First-principles data

Crystal & Case & Method & Ga-C distance (center to ligand) [Å] & Ga-N distance [Å] & C-Ga-C angle [degrees] & Smallest C-Ga-N angle [degrees] & Largest C-Ga-N angle [degrees] \\
\hline
gaseous GaMe3(py) & name: trimethyl(pyridine)gallium & ωB97X-D3(BJ) & 1.993 & 2.158 & 117 & 99 & 101 \\